RbKNaSb (P-3m1, #164), (10-10)-oriented surface, 4.9 Å thick; PBEsol; surface formation energy: 0.26 J m⁻²
BaIrGaO6 (P312, #149), (11-20)-oriented surface, 7.8 Å thick; LDA (remark: doubtful: it includes the strain energy of another functional's geometry); surface formation energy: 0.86 J m⁻²
Sc6Ru5Ge (Immm, #71), (001)-oriented surface, 6.7 Å thick; SevenNet-0 (machine-learned potential); surface formation energy: 1.68 J m⁻²
NbRu3Ge2 (P4/mmm, #123), (110)-oriented surface, 4.2 Å thick; MACE-MPA-0 (machine-learned potential); surface formation energy: 1.58 J m⁻²
TaAu (P4/mmm, #123), (101)-oriented surface, 11.8 Å thick; MACE-MPA-0 (machine-learned potential); surface formation energy: 1.71 J m⁻²
Ta5Nb3 (P4/mmm), (110) surface, 7.0 Å film; r2SCAN; surface formation energy: 2.43 J m⁻²
Ga3PAs2 (Cmc21, #36), (010)-oriented surface, 10.2 Å thick; PBEsol+D3(BJ) (remark: doubtful: it includes the strain energy of another functional's geometry); surface formation energy: 0.87 J m⁻²
FrLiPo (P4/nmm, #129), (100)-oriented surface, 7.7 Å thick; PET-MAD-S 1.6 (machine-learned potential); surface formation energy: 0.29 J m⁻²
ScNiAl4 (P21/m, #11), (110)-oriented surface, 7.6 Å thick; r2SCAN+rVV10; surface formation energy: 1.90 J m⁻²
Hf3Fe2Cu (P4/mmm), (110) surface, 6.6 Å film; HSE06 (remark: doubtful: it includes the strain energy of another functional's geometry); surface formation energy: 2.34 J m⁻²
NiAuIn2 (P-3m1, #164), (11-20)-oriented surface, 4.2 Å thick; r2SCAN+SOC (remark: doubtful: it includes the strain energy of another functional's geometry); surface formation energy: 1.00 J m⁻²
Mo3IrPt2 (P2/m, #10), (100)-oriented surface, 4.9 Å thick; MACE-MPA-0 (machine-learned potential); surface formation energy: 2.14 J m⁻²
zinc oxide (R3m, #160), (11-20)-oriented surface, 8.1 Å thick; LDA (remark: doubtful: it includes the strain energy of another functional's geometry); surface formation energy: 1.46 J m⁻²
CaIrGa3 (I4mm), (100) surface, 4.2 Å film; PET-MAD-S 1.6 (machine-learned potential); surface formation energy: 1.00 J m⁻²
K2AuAgO4 (Amm2, #38), (010)-oriented surface, 8.6 Å thick; HSE06; surface formation energy: 0.19 J m⁻²
BeCd3Te4 (I-42m, #121), (100)-oriented surface, 12.5 Å thick; MACE-MPA-0 (machine-learned potential); surface formation energy: 0.54 J m⁻²
FrCdI3 (C2/m, #12), (001)-oriented surface, 12.2 Å thick; mBEEF (remark: doubtful: it includes the strain energy of another functional's geometry); surface formation energy: 0.07 J m⁻²
Ag2Zn2TeO6 (C2/m), (010) surface, 4.6 Å film; LDA (remark: doubtful: it includes the strain energy of another functional's geometry); surface formation energy: 0.82 J m⁻²
La3Ni2Si3 (Cmcm, #63), (010)-oriented surface, 10.9 Å thick; HSE06 (remark: doubtful: it includes the strain energy of another functional's geometry); surface formation energy: 0.95 J m⁻²
ScMoO2 (R-3m, #166), (11-20)-oriented surface, 4.5 Å thick; PBEsol (remark: doubtful: a missing or small moment may come from starting with too little spin, or none); surface formation energy: 0.92 J m⁻²
Co4Zn (I4/m, #87), (110)-oriented surface, 3.9 Å thick; HSE06 (remark: doubtful: it includes the strain energy of another functional's geometry); surface formation energy: 2.04 J m⁻²
RuRh2Pd (P4/mmm, #123), (110)-oriented surface, 7.6 Å thick; LDA (VWN) (remark: doubtful: it includes the strain energy of another functional's geometry); surface formation energy: 2.94 J m⁻²
FrPbCO3F (P-6m2, #187), (11-20)-oriented surface, 13.5 Å thick; r2SCAN+rVV10 (remark: doubtful: the cells may differ in a second way, such as a distortion that only some of them made, so their differences needn't come from the stated change); surface formation energy: 0.34 J m⁻²
Rb2IrO2F4 (C2/m, #12), (110)-oriented surface, 15.5 Å thick; r2SCAN; surface formation energy: 0.25 J m⁻²